Simulation summary

CaTiO3-based perovskite alloy with 1 La on the Ca sublattice and 1 Ga on the Ti sublattice per 8 formula units, one quasi-random cell, stress-free | PBEsol (remark: not checked against measurements) | total energy minus the combined energy of 0.875 CaTiO3 and 0.125 LaGaO3, each in the perovskite structure: 8.0 meV per formula unit